Simulation summary

formula; symmetry; theory; result
Cu2FrIBr2; P21/m; r²SCAN+rVV10; "iodine electric field gradient (V_zz) -21.5 ×10²¹ V/m²; asymmetry parameter of the electric field gradient at I 0.67; I quadrupolar coupling magnitude 358 MHz; highest ν_NQR(I) 100 MHz"
In2Hf4CP; P-3m1; r²SCAN; "indium electric field gradient (V_zz) -24.3 ×10²¹ V/m²; asymmetry parameter of the electric field gradient at In 0.00; In quadrupolar coupling magnitude 453 MHz; highest ν_NQR(In) 75.5 MHz; carbon electric field gradient (V_zz) 0.06 ×10²¹ V/m²; asymmetry parameter of the electric field gradient at C 0.00"
C10H10CdCl2N2; P21/c; r²SCAN+rVV10; "chlorine electric field gradient (V_zz) -6.26 ×10²¹ V/m²; asymmetry parameter of the electric field gradient at Cl 0.10; Cl quadrupolar coupling magnitude 12.4 MHz; highest ν_NQR(Cl) 6.19 MHz"
KTlHgSe2 (potassium thallium mercury selenide); Pccm; r²SCAN+rVV10; "selenium electric field gradient (V_zz) 32.2 ×10²¹ V/m²; asymmetry parameter of the electric field gradient at Se 0.04"
C4H12N2S2Zn; C2/c; r²SCAN+rVV10; "nitrogen electric field gradient (V_zz) -5.87 ×10²¹ V/m²; asymmetry parameter of the electric field gradient at N 0.49; N quadrupolar coupling magnitude 2.90 MHz; highest ν_NQR(N) 2.53 MHz; zinc electric field gradient (V_zz) -4.61 ×10²¹ V/m²; asymmetry parameter of the electric field gradient at Zn 0.23"
KAcTiS4 (potassium actinium titanium sulfide); P21/m; r²SCAN+rVV10; "titanium electric field gradient (V_zz) -3.44 ×10²¹ V/m²; asymmetry parameter of the electric field gradient at Ti 0.10; Ti quadrupolar coupling magnitude 20.6 MHz; highest ν_NQR(Ti) 4.40 MHz"
BaAg2SiF8; P2/m; r²SCAN; "silver electric field gradient (V_zz) 11.4 ×10²¹ V/m²; asymmetry parameter of the electric field gradient at Ag 0.22; barium electric field gradient (V_zz) -16.9 ×10²¹ V/m²; asymmetry parameter of the electric field gradient at Ba 0.86; Ba quadrupolar coupling magnitude 96.6 MHz; highest ν_NQR(Ba) 53.9 MHz"
NaTl2AgF6; R3; r²SCAN; "sodium electric field gradient (V_zz) 0.21 ×10²¹ V/m²; asymmetry parameter of the electric field gradient at Na 0.01; Na quadrupolar coupling magnitude 0.524 MHz; highest ν_NQR(Na) 0.262 MHz; silver electric field gradient (V_zz) 5.26 ×10²¹ V/m²; asymmetry parameter of the electric field gradient at Ag 0.00"
Cs2Co3FeF12; R-3m; r²SCAN+U; "cesium electric field gradient (V_zz) -0.17 ×10²¹ V/m²; asymmetry parameter of the electric field gradient at Cs 0.00; Cs quadrupolar coupling magnitude 0.014 MHz; highest ν_NQR(Cs) 0.003 MHz; cobalt electric field gradient (V_zz) -11.1 ×10²¹ V/m²; asymmetry parameter of the electric field gradient at Co 0.75"
AlNiON; P4/nmm; r²SCAN; "nitrogen electric field gradient (V_zz) -0.58 ×10²¹ V/m²; asymmetry parameter of the electric field gradient at N 0.00; N quadrupolar coupling magnitude 0.287 MHz; highest ν_NQR(N) 0.215 MHz"
vacancy-ordered double perovskite WCs2Cl6; -; r²SCAN+U+rVV10; "chlorine electric field gradient (V_zz) 11.8 ×10²¹ V/m²; asymmetry parameter of the electric field gradient at Cl 0.31; Cl quadrupolar coupling magnitude 23.3 MHz; highest ν_NQR(Cl) 11.8 MHz"
ordered CaRh2Sb0.5As1.5; P-4m2; r²SCAN; "calcium electric field gradient (V_zz) 0.81 ×10²¹ V/m²; asymmetry parameter of the electric field gradient at Ca 0.51; Ca quadrupolar coupling magnitude 0.796 MHz; highest ν_NQR(Ca) 0.166 MHz; antimony electric field gradient (V_zz) -20.7 ×10²¹ V/m²; asymmetry parameter of the electric field gradient at Sb 0.00"
MgAl2S4; R-3m; r²SCAN+rVV10; "magnesium electric field gradient (V_zz) -0.14 ×10²¹ V/m²; asymmetry parameter of the electric field gradient at Mg 0.00; Mg quadrupolar coupling magnitude 0.671 MHz; highest ν_NQR(Mg) 0.201 MHz; aluminum electric field gradient (V_zz) -2.60 ×10²¹ V/m²; asymmetry parameter of the electric field gradient at Al 0.00"
Cs3Pb2CdBr9 (cesium lead cadmium bromide); P-3m1; r²SCAN+rVV10; "lead electric field gradient (V_zz) -0.51 ×10²¹ V/m²; asymmetry parameter of the electric field gradient at Pb 0.00; cadmium electric field gradient (V_zz) 0.035 ×10²¹ V/m²; asymmetry parameter of the electric field gradient at Cd 0.00"
intermetallic Sc3CuGa3; C2/m; r²SCAN; "copper electric field gradient (V_zz) 2.96 ×10²¹ V/m²; asymmetry parameter of the electric field gradient at Cu 0.11; Cu quadrupolar coupling magnitude 15.7 MHz; highest ν_NQR(Cu) 7.88 MHz"
Li5MnO4 (lithium manganese oxide); P-1; r²SCAN+U; "manganese electric field gradient (V_zz) 5.98 ×10²¹ V/m²; asymmetry parameter of the electric field gradient at Mn 0.11; Mn quadrupolar coupling magnitude 47.7 MHz; highest ν_NQR(Mn) 14.3 MHz"
Ag2FeGeS4; I-42m; r²SCAN; "silver electric field gradient (V_zz) -6.04 ×10²¹ V/m²; asymmetry parameter of the electric field gradient at Ag 0.00; iron electric field gradient (V_zz) -10.9 ×10²¹ V/m²; asymmetry parameter of the electric field gradient at Fe 0.04; germanium electric field gradient (V_zz) 1.11 ×10²¹ V/m²; asymmetry parameter of the electric field gradient at Ge 0.03"
ordered Ba0.75Sr0.25S; P4/mmm; r²SCAN+rVV10; "strontium electric field gradient (V_zz) -2.45 ×10²¹ V/m²; asymmetry parameter of the electric field gradient at Sr 0.00; Sr quadrupolar coupling magnitude 18.1 MHz; highest ν_NQR(Sr) 3.01 MHz"
Cs8Br3Cl4F; C2/m; r²SCAN+rVV10; "fluorine electric field gradient (V_zz) 0.31 ×10²¹ V/m²; asymmetry parameter of the electric field gradient at F 0.27"
Ag2GaTe3; Cc; r²SCAN+rVV10; "gallium electric field gradient (V_zz) -2.24 ×10²¹ V/m²; asymmetry parameter of the electric field gradient at Ga 0.86; Ga quadrupolar coupling magnitude 9.27 MHz; highest ν_NQR(Ga) 5.18 MHz"
Fe2Ni9Sb (iron nickel antimonide); P4/mmm; r²SCAN; "iron electric field gradient (V_zz) -0.13 ×10²¹ V/m²; asymmetry parameter of the electric field gradient at Fe 0.00; antimony electric field gradient (V_zz) 6.60 ×10²¹ V/m²; asymmetry parameter of the electric field gradient at Sb 0.00; Sb quadrupolar coupling magnitude 86.6 MHz; highest ν_NQR(Sb) 26.0 MHz"
CsLaTiS4 (cesium lanthanum titanium sulfide); P212121; r²SCAN+rVV10; "cesium electric field gradient (V_zz) 5.28 ×10²¹ V/m²; asymmetry parameter of the electric field gradient at Cs 0.61; Cs quadrupolar coupling magnitude 0.438 MHz; highest ν_NQR(Cs) 0.090 MHz; lanthanum electric field gradient (V_zz) 6.31 ×10²¹ V/m²; asymmetry parameter of the electric field gradient at La 0.63"
intermetallic Sr2NiIr2; Immm; r²SCAN; "strontium electric field gradient (V_zz) -8.17 ×10²¹ V/m²; asymmetry parameter of the electric field gradient at Sr 0.62; Sr quadrupolar coupling magnitude 60.3 MHz; highest ν_NQR(Sr) 9.73 MHz; nickel electric field gradient (V_zz) 3.20 ×10²¹ V/m²; asymmetry parameter of the electric field gradient at Ni 0.74"
K2Pb(BO3)2; R-3m; r²SCAN; "potassium electric field gradient (V_zz) 1.71 ×10²¹ V/m²; asymmetry parameter of the electric field gradient at K 0.00; K quadrupolar coupling magnitude 2.49 MHz; highest ν_NQR(K) 1.24 MHz; lead electric field gradient (V_zz) 1.77 ×10²¹ V/m²; asymmetry parameter of the electric field gradient at Pb 0.00"